At the r2SCAN level, an O atom (bonded to 3 Ga; 2.66 Å from the defect) at an O vacancy (charge +2; the missing O was bonded to 1 In, 1 Ga and 1 Zn; nearest metals Ga at 1.9 Å, Zn at 2.1 Å, In at 3.0 Å, In at 3.1 Å and In at 3.4 Å) in amorphous In-Ga-Zn oxide (In:Ga:Zn = 1:2:1) (remark: not checked against measurements; a learned potential made the glass; the structure isn't a minimum in HSE06; includes a lasting rearrangement of the glass; without the cell's charged background, about 0.2 eV higher per unit of positive charge; with the core hole its sign may differ) shows an initial-state O 1s core-level binding energy shift relative to the O average in the defect-free film of 1.23 eV and a change in the atom's initial-state O 1s binding energy on introducing the defect of 0.15 eV.

According to r2SCAN, an O atom (neighbours Zn at 1.96 Å (which has 4 O), In at 2.28 Å (5 O), In at 2.30 Å (6 O), In at 2.31 Å (3 O); 3.04 Å from the defect) at an O vacancy with one H 3.0 Å away (charge -1; as H on metal; the missing O was bonded to 2 In and 1 Zn; the metals nearest to the vacant site are In at 1.4 Å, In at 2.4 Å, Zn at 2.6 Å, Ga at 3.1 Å and In at 3.7 Å) in low-density amorphous structure of InGaZnO4 at 4.75 grams per cubic centimetre (remark: not checked against measurements; a learned potential made the glass; metals trap two of the electrons, and in HSE06 such forms are almost never as stable as charge +1; without the cell's charged background, about 0.2 eV higher per unit of positive charge; with the core hole its sign may differ) has an initial-state O 1s core-level binding energy shift relative to the O average in the defect-free film of -0.23 eV and a change in the atom's initial-state O 1s binding energy on introducing the defect of -0.54 eV.

According to r2SCAN, an O atom (bonded to 1 Ga and 3 Zn; 3.93 Å from the defect) at interstitial H (charge +1; as a hydroxyl; nearest metals Zn at 2.6 Å, Ga at 2.8 Å, In at 2.8 Å, In at 2.8 Å and Ga at 2.9 Å) in amorphous In-Ga-Zn-O (In:Ga:Zn = 2:1:3) (remark: not checked against measurements; a learned potential made the glass; includes a lasting rearrangement of the glass; without the cell's charged background, about 0.2 eV higher per unit of positive charge; with the core hole its sign may differ) has an initial-state O 1s core-level binding energy shift relative to the O average in the defect-free film of -0.12 eV and a change in the atom's initial-state O 1s binding energy on introducing the defect of 0.01 eV.

At the r2SCAN level, an O atom (bonded to 1 In and 2 Ga; 2.41 Å from the defect) at an O vacancy holding one H (charge -1; as H on metal; the missing O was bonded to 1 In and 2 Ga; nearest metals In at 1.5 Å, Ga at 2.1 Å, Ga at 2.1 Å, In at 3.2 Å and Ga at 3.4 Å) in amorphous In-Ga oxide (In:Ga = 2:1) (remark: not checked against measurements; a learned potential made the glass; the structure isn't a minimum in HSE06; it may ionize in a larger cell; metals trap two of the electrons, and in HSE06 such forms are almost never as stable as charge +1; without the cell's charged background, about 0.2 eV higher per unit of positive charge; with the core hole its sign may differ) shows an initial-state O 1s core-level binding energy shift relative to the O average in the defect-free film of -0.02 eV and a change in the atom's initial-state O 1s binding energy on introducing the defect of -0.28 eV.

At the r2SCAN level, an O atom (bonded to 3 Ga; 3.99 Å from the defect) at interstitial H (charge -1; as a hydroxyl; nearest metals Ga at 2.3 Å, Ga at 2.3 Å, Zn at 3.0 Å, Ga at 3.0 Å and Ga at 3.1 Å) in amorphous Ga-Zn oxide (Ga:Zn = 5:1) (remark: not checked against measurements; a learned potential made the glass; the structure isn't a minimum in HSE06; metals trap two of the electrons; without the cell's charged background, about 0.2 eV higher per unit of positive charge; with the core hole its sign may differ) shows an initial-state O 1s core-level binding energy shift relative to the O average in the defect-free film of 0.15 eV and a change in the atom's initial-state O 1s binding energy on introducing the defect of -0.06 eV.

At the r2SCAN level, an O atom (bonded to 1 Ga and 3 Zn; 3.31 Å from the defect) at an O vacancy (charge +2; the missing O was bonded to 1 Ga and 3 Zn; nearest metals Zn at 2.2 Å, Zn at 2.4 Å, Zn at 2.8 Å, Ga at 2.9 Å and Ga at 3.1 Å) in a-GaZnO (Ga:Zn = 1:5) (remark: not checked against measurements; a learned potential made the glass; includes a lasting rearrangement of the glass; without the cell's charged background, about 0.2 eV higher per unit of positive charge; with the core hole its sign may differ) shows an initial-state O 1s core-level binding energy shift relative to the O average in the defect-free film of 0.45 eV and a change in the atom's initial-state O 1s binding energy on introducing the defect of 0.08 eV.

At the r2SCAN level, an O atom (neighbours Zn at 1.97 Å (which has 5 O), Ga at 1.98 Å (5 O), In at 2.24 Å (5 O), In at 2.41 Å (5 O)) in amorphous In-Ga-Zn-O (In:Ga:Zn = 2:3:1) (pristine, quenched model 4) (remark: not checked against measurements; a learned potential made the glass) shows an initial-state O 1s core-level binding energy shift relative to the O average in the defect-free film of -0.46 eV.

According to r2SCAN, an O atom (bonded to 2 In, 1 Ga and 1 Zn; 2.86 Å from the defect) at an O vacancy (charge 0; the missing O was bonded to 2 Ga and 1 Zn; nearest metals Ga at 1.5 Å, Ga at 1.6 Å, Zn at 2.2 Å, Zn at 3.6 Å and Zn at 3.6 Å) in amorphous In-Ga-Zn-O (In:Ga:Zn = 1:4:1) (remark: not checked against measurements; a learned potential made the glass; with the core hole its sign may differ) has an initial-state O 1s core-level binding energy shift relative to the O average in the defect-free film of 0.29 eV and a change in the atom's initial-state O 1s binding energy on introducing the defect of 0.04 eV.